Computed values

Q: What does r2SCAN meta-GGA give for BRh$_{6}$Sc$_{2}$ in Fm$\bar{3}$m, #225?
A: The net magnetic moment μ is 0.00 μ_B/atom.

Q: What does r2SCAN meta-GGA give for Sn3WO6 in R3?
A: The mass per unit volume is 6.53 g/cm3 and the cohesive energy is 5.17 eV per atom.